Computed values

With GFN1-xTB (tight binding), we obtain for CdIr<sub>7</sub> (No. 225) (remark: without LO-TO splitting) a highest Γ-point phonon frequency of 123 cm⁻¹.
Calculations on Ga<sub>6</sub>InP<sub>6</sub>Sb (No. 160) with PET-OMat-S (machine-learned potential) (remark: without LO-TO splitting) yield a highest Γ-point phonon frequency of 364 cm⁻¹.
Calculations on FeMn<sub>5</sub> (No. 65) with DFT-PBEsol (remark: doubtful; without LO-TO splitting) yield a highest Γ-point phonon frequency of 301 cm⁻¹.
With PET-OMAD-S (machine-learned potential), we obtain for Mg<sub>2</sub>Se<sub>3</sub>TeZn<sub>2</sub> (No. 5) (remark: without LO-TO splitting) a highest Γ-point phonon frequency of 283 cm⁻¹.
With DFT-PBEsol, we obtain for AlBaIn<sub>2</sub>Mn (No. 123) (remark: without LO-TO splitting) a highest Γ-point phonon frequency of 391 cm⁻¹.
With PET-MAD-S 1.6 (machine-learned potential), we obtain for HgIrS<sub>4</sub> (No. 10) (remark: without LO-TO splitting) a highest Γ-point phonon frequency of 440 cm⁻¹.
With DFT-PBEsol, we obtain for CaCo<sub>3</sub>NbTa (No. 139) (remark: without LO-TO splitting) a highest Γ-point phonon frequency of 244 cm⁻¹.
Calculations on Hf<sub>7</sub>O<sub>16</sub>Pb<sub>2</sub> (No. 148) with SevenNet-0 (machine-learned potential) (remark: without LO-TO splitting) yield a highest Γ-point phonon frequency of 751 cm⁻¹.
Calculations on HfLiNO (No. 59) with MACE-MPA-0 (machine-learned potential) (remark: without LO-TO splitting) yield a highest Γ-point phonon frequency of 570 cm⁻¹.
Calculations on HfMo2O8 (P-3m1) with PET-OMAD-S+D3(BJ) (machine-learned potential) (remark: without LO-TO splitting) yield a highest Γ-point phonon frequency of 1009 cm⁻¹.
With HSE12s, we obtain for CuSiTa (No. 194) (remark: without LO-TO splitting) a highest Γ-point phonon frequency of 448 cm⁻¹.
With PET-OMAD-S (machine-learned potential), we obtain for Na2Hg2AsP (P-4m2) (remark: without LO-TO splitting) a highest Γ-point phonon frequency of 243 cm⁻¹.
Calculations on BeAl2SiN4 (I-42m) with PET-OMat-S (machine-learned potential) (remark: without LO-TO splitting) yield a highest Γ-point phonon frequency of 790 cm⁻¹.
With PET-OMat-S (machine-learned potential), we obtain for F<sub>4</sub>GeNi (No. 15) (remark: without LO-TO splitting) a highest Γ-point phonon frequency of 427 cm⁻¹.
With HISS, we obtain for Au<sub>4</sub>Ba<sub>2</sub>InSi<sub>3</sub> (No. 115) (remark: without LO-TO splitting) a highest Γ-point phonon frequency of 274 cm⁻¹.
Calculations on CrNi<sub>5</sub> (No. 123) with MACE-MPA-0 (machine-learned potential) (remark: without LO-TO splitting) yield a highest Γ-point phonon frequency of 267 cm⁻¹.